First-principles data

* a-Al₂O₃ with an OH site density of 7.2 sites/nm², reaction C3H7Cl2OSi* + H2 → C3H8Cl2OSi + H* at a full inhibitor layer of trichloro(propyl)silane (bound by Si(nPr)Cl3 + H* → SiC3H7Cl2* + HCl; 2.7 per nm²), 1.11 nm² supercell, gas pressure 10 Pa: transition-state theory on r²SCAN+rVV10 (remark: this method missed its lab check on layers' densities and losses; one patch of a glass that a learned potential made; the slab has a lower form; with estimated vibrations) log₁₀ of the Arrhenius prefactor for the surface reaction starting from the adsorbed state, in s⁻¹, at 250 °C 10.1, common logarithm of the forward reaction rate coefficient (per second, from the adsorbed state) at 250 °C -11.4
* bare TiN(100), reaction MoO2Cl2 → MoO2Cl* + Cl* at a full inhibitor layer of butylphosphonic acid (bound by BuPO3H2 → PC4H10O3* + ½ H2; 5.6 per nm²), 1.78 nm² cell, gas at 10 Pa: transition-state theory on r²SCAN+rVV10 (remark: not checked against measurements; from a constrained structure, not a true saddle; its electronic state is in doubt; with estimated vibrations) log₁₀ of the Arrhenius prefactor for the surface reaction starting from the adsorbed state, in s⁻¹, at 400 °C 10.5, common logarithm of the forward reaction rate coefficient (per second, from the adsorbed state) at 400 °C -35.6
* clean W(110), reaction Ta(NtBu)(NMe2)3 → Ta(NtBu)(NMe2)2* + NMe2* (Ta(NtBu)(NMe2)3 = (tert-butylimido)tris(dimethylamido)tantalum), 1.13 nm² supercell, gas pressure 10 Pa: transition-state theory on r²SCAN+rVV10 (remark: this method missed its lab check on sticking probabilities) log₁₀ of the Arrhenius prefactor for the surface reaction starting from the adsorbed state, in s⁻¹, at 250 °C 13.3, common logarithm of the forward reaction rate coefficient (per second, from the adsorbed state) at 250 °C 10.8
* amorphous WO₃ with 4.1 OH/nm² (model of the native oxide on W), reaction RuCp2 → Ru(C5H5)* + C5H5* (RuCp2 = bis(cyclopentadienyl)ruthenium), 1.46 nm² supercell, gas pressure 10 Pa: transition-state theory on r²SCAN+rVV10 (remark: this method missed its lab check on sticking probabilities; an upper limit; from a constrained structure, not a true saddle; one patch of a glass that a learned potential made; with estimated vibrations) log₁₀ of the Arrhenius prefactor for the surface reaction starting from the adsorbed state, in s⁻¹, at 250 °C 13.1, common logarithm of the forward reaction rate coefficient (per second, from the adsorbed state) at 250 °C -21.9
* amorphous Ta2O5 with 4.7 OH per nm², reaction O-H* + Hf(NMe2)4 → O-Hf(NMe2)3* + HNMe2 (Hf(NMe2)4 = tetrakis(dimethylamido)hafnium) at a full inhibitor layer of (dimethylamino)trimethylsilane (bound by SiMe3(NMe2) + H* → SiC3H9* + C2H7N; 3.9 per nm²), 1.27 nm² cell, gas at 10 Pa: transition-state theory on r²SCAN+rVV10 (remark: not checked against measurements; from a constrained structure, not a true saddle; one patch of a glass that a learned potential made; the slab has a lower form; with estimated vibrations) log₁₀ of the Arrhenius prefactor for the surface reaction starting from the adsorbed state, in s⁻¹, at 250 °C 8.5, common logarithm of the forward reaction rate coefficient (per second, from the adsorbed state) at 250 °C -43.6
* clean Ru(0001), reaction Ru(dmbd)(CO)3 → C9H9O3Ru* + H* (by C-H scission; Ru(dmbd)(CO)3 = tricarbonyl(2,3-dimethylbutadiene)ruthenium), 1.01 nm² supercell, gas pressure 10 Pa: transition-state theory on r²SCAN+rVV10 (remark: this method missed its lab check on sticking probabilities; with estimated vibrations) log₁₀ of the Arrhenius prefactor for the surface reaction starting from the adsorbed state, in s⁻¹, at 250 °C 14.1, common logarithm of the forward reaction rate coefficient (per second, from the adsorbed state) at 250 °C 11.2
* a-HfO₂ with an OH site density of 6.7 sites/nm², reaction O-[C3H9Si]* + Hf(NMe2)4 → O-Hf(NMe2)3* + [C3H9Si]NMe2 (Hf(NMe2)4 = tetrakis(dimethylamido)hafnium) at a full inhibitor layer of (dimethylamino)trimethylsilane (bound by SiMe3(NMe2) + H* → SiC3H9* + C2H7N; 2.5 per nm²), 1.19 nm² supercell, gas pressure 10 Pa: transition-state theory on r²SCAN+rVV10 (remark: not checked against measurements; an unconfirmed saddle; one patch of a glass that a learned potential made; other bonds change too; with estimated vibrations) log₁₀ of the Arrhenius prefactor for the surface reaction starting from the adsorbed state, in s⁻¹, at 250 °C 9.8, common logarithm of the forward reaction rate coefficient (per second, from the adsorbed state) at 250 °C -7.3
* amorphous MoO3 with 4.1 OH per nm² (a model of molybdenum's native oxide), carrying the product of Mo(CO)6 → Mo(CO)5* + CO, reaction Mo(CO)5* + H2 → Mo(CO)4(H2)* + CO, 1.46 nm² cell, gas at 10 Pa: transition-state theory on r²SCAN+rVV10 (remark: not checked against measurements; from a constrained structure, not a true saddle; one patch of a glass that a learned potential made; the precursor's own reaction is doubtful; with estimated vibrations) log₁₀ of the Arrhenius prefactor for the surface reaction starting from the adsorbed state, in s⁻¹, at 250 °C 12.3, common logarithm of the forward reaction rate coefficient (per second, from the adsorbed state) at 250 °C -1.6
* clean Cu(111), reaction HfCp(NMe2)3 → C11H22HfN3* + H* (by C-H scission; HfCp(NMe2)3 = (cyclopentadienyl)tris(dimethylamido)hafnium) at a full inhibitor layer of ethanol (bound by EtOH → C2H5O* + ½ H2; 4.7 per nm²), less one molecule per cell,, 1.48 nm² supercell, gas pressure 10 Pa: transition-state theory on r²SCAN+rVV10 (remark: not checked against measurements; the inhibitors move aside, over an unknown barrier; with estimated vibrations) log₁₀ of the Arrhenius prefactor for the surface reaction starting from the adsorbed state, in s⁻¹, at 250 °C 12.7, common logarithm of the forward reaction rate coefficient (per second, from the adsorbed state) at 250 °C 2.2
* clean Mo(110), reaction MoCl5 → MoCl5* (between the inhibitors) at a full inhibitor layer of pivalic acid (bound by tBuCOOH → C5H9O* + O* + ½ H2; 2.6 per nm²), 1.54 nm² supercell, gas pressure 10 Pa: transition-state theory on r²SCAN+rVV10 (remark: not checked against measurements; from a constrained structure, not a true saddle; the adsorbed precursor is ionized, so this holds only at about one per cell; the top may be a constrained point on the way into the layer; with estimated vibrations) log₁₀ of the Arrhenius prefactor for the surface reaction starting from the adsorbed state, in s⁻¹, at 400 °C 12.4, common logarithm of the forward reaction rate coefficient (per second, from the adsorbed state) at 400 °C 10.5
* amorphous SiO2 with 4.1 OH per nm², reaction [C2H3O2]* + Ru(C6H6)(chd) → [C2H3O2]Ru(C6H6)* + chd (Ru(C6H6)(chd) = (benzene)(1,3-cyclohexadiene)ruthenium) at a full inhibitor layer of acetic acid (bound by AcOH + OH* → C2H3O2* + H2O; 3.4 per nm²), less one molecule per cell,, 1.45 nm² cell, gas at 10 Pa: transition-state theory on r²SCAN+rVV10 (remark: not checked against measurements; from a constrained structure, not a true saddle; one patch of a glass that a learned potential made; the constraint may raise the top; the slab has a lower form; the true top may be higher; with estimated vibrations) log₁₀ of the Arrhenius prefactor for the surface reaction starting from the adsorbed state, in s⁻¹, at 250 °C 12.5, common logarithm of the forward reaction rate coefficient (per second, from the adsorbed state) at 250 °C -17.0
* a-Si₃N₄ surface bearing 4.3 NH₂ groups and 4.3 NH groups per nm², reaction nPrCOOH → C4H7O2* + H* (by O-H scission, opening one of the surface's Si-N bonds; nPrCOOH = butanoic acid), 1.16 nm² supercell, gas pressure 10 Pa: transition-state theory on r²SCAN+rVV10 (remark: this method missed its lab check on sticking probabilities; its edge-sharing tetrahedra may be unusually reactive; one patch of a glass that a learned potential made; the slab has a lower form; with estimated vibrations) log₁₀ of the Arrhenius prefactor for the surface reaction starting from the adsorbed state, in s⁻¹, at 250 °C 13.1, common logarithm of the forward reaction rate coefficient (per second, from the adsorbed state) at 250 °C 9.4